transition-state theory on r2SCAN+rVV10 (no better than guessing on published processes) predicts that the initial uptake of tetrakis(ethylmethylamido)hafnium after the inhibitor trimethoxy(propyl)silane (100 Pa; a layer with a one-molecule gap in each cell wherever it stays) on W(110) (bare) against a-Si₃N₄ terminated by NH₂ at 4.3 per nm² and NH at 4.3 per nm² (10 Pa precursor partial pressure) (remark: this method missed its lab check on sticking probabilities; first steps on ideal surfaces, not a film's selectivity; one patch of a glass that a learned potential made; the slab has a lower form; this approach missed its lab check on selectivity) has a log10 of the ratio of the uptake rate on W(110) to that on Si₃N₄ at 150 °C of -0.2.